DFT results

Q: What does DD-PBE0 on HSE06 geometries give for an O interstitial in corundum (Al$_{2}$O$_{3}$) (defect charge +1, electron spin 1/2, point symmetry ~C1)?
A: The net unpaired spin on all aluminum atoms combined is -0.01 electrons and the net unpaired spin on all oxygen atoms combined is 1.00 electrons.